compound, symmetry, method, result, expt.
CuCr2O4H, P-6m2, r2SCAN+U shifted to the HSE06 gap, refractive index at 589 nm (across c) 2.37; refractive index at 589 nm (along c) 2.21, -
BiBa2At, #166, r2SCAN shifted to the HSE06 gap + spin-orbit coupling, refractive index at 589 nm (across c) 2.70; refractive index at 589 nm (along c) 3.06, -
Sr3GeSe4, #31, r2SCAN+rVV10 shifted to the HSE06 gap, refractive index at 589 nm (along a) 2.70; refractive index at 589 nm (along b) 2.67; refractive index at 589 nm (along c) 2.67, -
NaHF2, #58, r2SCAN shifted to the HSE06 gap, refractive index at 589 nm (along a) 1.34; refractive index at 589 nm (along b) 1.31; refractive index at 589 nm (along c) 1.29, "NaHF2 (R-3m): refractive index = 1.331 (at 589 nm, greatest principal value), refractive index = 1.33 (single crystal, at 589 nm, along c)"
PbCdK2, #63, r2SCAN shifted to the HSE06 gap + spin-orbit coupling, refractive index at 589 nm (along a) 2.26; refractive index at 589 nm (along b) 3.56; refractive index at 589 nm (along c) 3.43, -
HfPu2Rb2S6, #12, r2SCAN+rVV10 shifted to the HSE06 gap, refractive index at 589 nm (nearly perpendicular to the ab plane) 2.09; refractive index at 589 nm (at 23° from a) 2.43; refractive index at 589 nm (at 23° from b) 2.50, -
ErBiI6, C2, r2SCAN+rVV10 shifted to the HSE06 gap, refractive index at 589 nm (perpendicular to the ab plane) 2.44; refractive index at 589 nm (along b) 2.52; refractive index at 589 nm (along a) 2.52, -
BaCa2As2, P-3m1, r2SCAN+rVV10 shifted to the HSE06 gap, refractive index at 589 nm (across c) 3.00; refractive index at 589 nm (along c) 2.94, -
Cd(C2H6OS)2(SCN)2, #2, r2SCAN+rVV10 shifted to the HSE06 gap, refractive index at 589 nm (at 40° from c) 1.67; refractive index at 589 nm (at 7° from b) 1.69; refractive index at 589 nm (at 20° from a) 2.00, -
FrMoF6, Immm, r2SCAN+U shifted to the HSE06 gap, refractive index at 589 nm (along a) 1.41; refractive index at 589 nm (along b) 1.41; refractive index at 589 nm (along c) 1.40, -
double perovskite MnZnLa2O6, -, r2SCAN+U shifted to the HSE06 gap, refractive index at 589 nm (nearly perpendicular to the ab plane) 2.38; refractive index at 589 nm (along b) 2.39; refractive index at 589 nm (at 6° from a) 2.42, -
K2BiMoO8P, #73, r2SCAN shifted to the HSE06 gap, refractive index at 589 nm (along a) 1.84; refractive index at 589 nm (along b) 1.87; refractive index at 589 nm (along c) 1.85, -
SmPr2LaO4Se3, #38, r2SCAN shifted to the HSE06 gap, refractive index at 589 nm (along a) 4.03; refractive index at 589 nm (along b) 2.40; refractive index at 589 nm (along c) 2.30, -
ZrSc3K3Se8, #166, r2SCAN+rVV10 shifted to the HSE06 gap, refractive index at 589 nm (across c) 3.04; refractive index at 589 nm (along c) 2.49, -
Ru2Ge3, Pbcn, r2SCAN shifted to the HSE06 gap, refractive index at 589 nm (along a) 5.71; refractive index at 589 nm (along b) 6.20; refractive index at 589 nm (along c) 4.75, -
CaRb2H2Cl2, #139, r2SCAN+rVV10 shifted to the HSE06 gap, refractive index at 589 nm (across c) 1.65; refractive index at 589 nm (along c) 1.67, -